Cl on Te's site next to interstitial H in ZnTe (F-43m) (in its lowest form at each charge) was studied in r²SCAN (remark: the pair may not be bound; not checked against measurements), where its transition level ε(2+/0) measured from the VBM equals 0.09 eV, its pressure derivative of the (+2/0) level position above the valence-band maximum equals -93 meV/GPa and its d(EC − ET)/dp, +2/0 level equals 194 meV/GPa.

Within r2SCAN on r2SCAN+rVV10 geometries, reacted InMe3 (split into C2H6In (on Ge) and CH3 (on Ge)) on Ge(100)-(2×1) with the dangling bond of every dimer atom saturated by one H (surface concentration Γ = 0.78 nm⁻²) (remark: other products may be lower) is found to have a change in vacuum level on adsorption (after minus before) of -0.39 eV.

Within LAK ΔSCF on r2SCAN geometries, an O atom (of a hydroxyl; neighbours Ga at 1.95 Å (which has 6 O), In at 2.18 Å (6 O); H at 0.984 Å; 0.98 Å from the defect) at two interstitial H from a split H2 (charge 0; as one H on metal and a hydroxyl; the metals nearest to either H are In at 1.9 Å, In at 2.4 Å, Ga at 2.4 Å, In at 2.5 Å and In at 2.9 Å) in a-InGaO (In:Ga = 3:1) (remark: a learned potential made the glass) is found to have an O 1s chemical shift in binding energy, referenced to the average of all O sites in the defect-free film of 1.27 eV.

Within PBE0-D3(BJ)/SMD//B3LYP-D4 with no outer waters, the aqueous conversion of [Ce(C3H6NO3)(H2O)6]²⁺ (capped square antiprismatic, doublet, ligand bound by 1 alcohol OH, 1 amine N and 1 carboxyl O, protonated at coordinated alcohol O) to [Ce(C3H6NO3)(H2O)7]²⁺ (tricapped trigonal prismatic, doublet, ligand bound by 1 amine N and 1 carboxyl O, protonated at alcohol O) (balanced by liquid water; ligand, in any protonation state: L-serinate) (remark: not checked against measurements) is found to have a standard Gibbs energy change at 25 °C of 21.9 kJ mol⁻¹.